Calculated properties

AlN(10-10), with one F on each top Al and one H on each top N, after adsorbing 4.3 HF per nm², removal of one surface atom as AlF3(g), 0.93 nm² surface cell by r2SCAN+rVV10 (remark: not checked against measurements; a rebuilt layer, which a real surface needn't reach; an upper bound) => E_removal (easiest site found, any ligands from the surface) 2.74 eV
aqueous conversion of [Sb(H2SiO4)(OH)2(H2O)]⁻ (seesaw, singlet, ligand bound by 1 O, protonated at O ×2) to [Sb(H3SiO4)(OH)3]⁻ (seesaw, singlet, ligand bound by 1 O, protonated at O ×3), balanced by liquid water; ligand, in any protonation state: silicate by ωB97M-V/SMD//B3LYP-D4 with no outer waters (remark: not checked against measurements) => standard Gibbs energy change (ΔG°, 25 °C) -8.3 kJ/mol
low-density amorphous InGaZnO4 (5.24 g/cm³), In atom (bonded to 5 O; 3.37 Å from the defect) at interstitial H (charge -1; as a hydroxyl; nearest metals Zn at 2.4 Å, In at 2.6 Å, In at 3.0 Å, Ga at 3.2 Å and Ga at 3.2 Å) by r2SCAN meta-GGA (remark: such values missed their lab check, which had only other elements; a learned potential made the glass; metals trap two of the electrons, and in HSE06 such forms are almost never as stable as charge +1; includes a lasting rearrangement of the glass) => nuclear quadrupole interaction constant C_Q(¹¹⁵In) 238 MHz, η (EFG) 0.62
hexagonal LuNi4B (P6/mmm, No. 191) by DFT (PBEsol) (remark: not checked against measurements) => electron-phonon interaction constant lambda 0.228, transport electron-phonon coupling constant λtr along a 0.217, transport electron-phonon coupling constant λtr along c 0.233, ω_log 18.2 meV
monoclinic Bi9I2 (P21/m, No. 11), after r2SCAN structural relaxation, unit cell with b < a < c by LAK (remark: without dispersion, so weakly bound layers or chains may lie too far apart) => ρ×λ figure of merit (constant mean free path, from the isotropic average of the conductivity tensor) 64.6 ×10⁻¹⁶ Ω m²
hydroxylated α-Al2O3(0001), with 15.3 bridging OH per nm², gain peak (mostly the bend of OH bonded to two Al and Hf) in the infrared difference spectrum (after less before, reacting groups only, field normal to the surface, 20 cm-1 line width) of the step O-H* + HfCl4 → O-HfCl3* + HCl, 1.4 nm² cell by r2SCAN+rVV10 (remark: such values missed their lab check in r2SCAN+rVV10; the product may have lower forms) => ω_harm 1108 cm⁻¹
decomposition of surface-bound SiH2OC(CH3)(CHC(CH3)(O)) to adsorbed acetylacetonate and adsorbed SiH2 on molybdenum (321), acac: acetylacetonate by RPBE//rev-vdW-DF2 => forward activation barrier from the adsorbed reactant 0.32 eV
SiMe3(NMe2) adsorbed on bare α-MoO3(010), molecular adsorption, coverage 0.77 nm⁻² by r2SCAN+rVV10 (remark: the gap nearly closes, so it's sensitive to the cell and method; at best metastable, as a reacted form is lower in r2SCAN+rVV10) => net atoms-in-molecules (Bader) charge on the adsorbate 0.51 e, vacuum level shift upon adsorption -1.47 eV, adsorbate spin magnetic moment from Hirshfeld partitioning (absolute value) 0.48 μ_B
(0001) surface of β-Si3N4 with NH2 and NH coverages of 6.0 and 6.0 nm⁻², O atom (in CO; bonded to C; accepting an H bond from N) of reacted CO (turned into CH2NO (with NH2 from the slab, on Si)), adsorbed at a surface density of 0.67 × 10¹⁴ per cm² by HSE06 ΔSCF on r2SCAN+rVV10 geometries (remark: not checked against measurements; other products may be lower; less sure, as electrons probably drifted into a level that the hole pulls down) => O 1s CLS vs. C-bonded O in gas-phase CO -7.80 eV
the aqueous cleavage of the Si-O bond of Si(CH3)-O at a corner of the cage Si4O6, whose other corners bear H (a cluster model of a low-k organosilicate) by OH⁻, 3 further explicit waters, etchant at 1 mol/L, associative path by PBE0-D3(BJ)/SMD//B3LYP-D4 (remark: this method missed its lab check) => Gibbs energy of activation at 25 °C taken as the largest increase from the reactants or any preceding minimum 55.3 kJ/mol, log10 of the Eyring rate constant per bond (s⁻¹) at 25 °C and 1 M etchant 3.1
zinc-blende InAs, substitutional nitrogen on the arsenic site, neutral point defects, number density 1·10²⁰ cm⁻³ by r2SCAN + T-matrix and Boltzmann transport (remark: this method missed its lab check; the host's gap nearly or wholly closes in this functional) => suppression of the phonon thermal conductivity at room temperature 25 %, 300 K thermal resistivity rise due to defects 14 m K/kW
α-cristobalite SiO2(101) surface with 4.9 single silanol groups per nm², intact adsorbed HexSH, adsorbed at a surface density of 0.61 × 10¹⁴ per cm² by r2SCAN on r2SCAN+rVV10 geometries => change in vacuum level on adsorption (after minus before) -0.07 eV
gaseous CHBr2, name: dibromomethyl radical by binary-encounter-Bethe (BEB) theory on Hartree-Fock orbitals with an ωB97M-V threshold (remark: not checked against measurements) => total electron-impact ionization cross section at 70 eV 10.0 Å², total electron-impact ionization cross section at 100 eV 9.44 Å², total electron-impact ionization cross section at 200 eV 7.15 Å², total electron-impact ionization cross section at 500 eV 4.04 Å², total electron-impact ionization cross section at 1000 eV 2.41 Å²
isolated neutral Ca–Sr atom pair, lowest state found, positive when the dipole vector (− to +) points toward Sr by scalar-relativistic r2SCAN => electric dipole moment at an internuclear distance of 0.6 Å 1.79 D, electric dipole moment at an internuclear distance of 0.7 Å 1.29 D, electric dipole moment at an internuclear distance of 0.8 Å 1.16 D, electric dipole moment at an internuclear distance of 0.9 Å 1.18 D, electric dipole moment at an internuclear distance of 1 Å 0.80 D, electric dipole moment at an internuclear distance of 1.1 Å 0.20 D
otherwise H-covered Si(110), band of the Si-H stretch of SiH bonded to three Si (one mode per cell) at the reacting site after the step SiH3* → SiH* + H2(g) (at two bonded surface atoms (Ge-SiH3 and Ge-H)), 1.3 nm² cell by DFT (PBEsol) (remark: not checked against measurements; the product may have lower forms) => IIR per cell (E ⊥ surface) 3.7 km/mol
freestanding Hf0.5Zr0.5O2 membrane with (111) faces and 5 cation layers, derived from the polar oIII polymorph (Pca2_1), P ∥ c, alternating Hf/Zr planes, 4 O_ads (peroxo) per face per 45 Å² by PBEsol on r2SCAN+rVV10 geometries (remark: not checked against measurements; includes the effect of the field from its faces' net charge) => slab energy in excess of the bulk crystal and free O2 at 0 K, divided by the total area of both surfaces 1.904 J/m^2, E_form from bulk monoclinic P21/c and free molecular O2 at 0 K 594.7 meV per cation, peroxide formation energy per added O, referenced to the clean slab and O2 (negative = exothermic) 0.392 eV